Simulation summary

GaAl₂NP₂ [Imm2, no. 44]
functional: r²SCANh
computed bandgap: 1.37 eV

LaO₂ [P-1, no. 2]
functional: HSE06 hybrid DFT
computed bandgap: 0.00 eV